Calculated properties

- Al2(HPO4)(H2PO4)(PO4) [P1]: DD-r²SCANH calculated band gap 10.41 eV
- Zr5Zn3 [P6_3/mcm, no. 193]: PBE calculated band gap 0.00 eV
- VWO4 [I4_1md, no. 109]: r²SCAN+U calculated band gap 0.55 eV
- HfSiP2N6 [C2/c]: HSE06 calculated band gap 4.20 eV
- SrCrP [P4/nmm, no. 129]: r²SCAN+rVV10 calculated band gap 0.00 eV
- LiTiIrSn [F-43m, no. 216], start: r²SCAN: GW (G₀W₀@r²SCAN) calculated band gap 1.39 eV
- BaMn5O6 [C2, no. 5]: r²SCAN+U calculated band gap 1.29 eV
- RbBrCl3 [I4/mmm, no. 139]: HSE06 calculated band gap 2.42 eV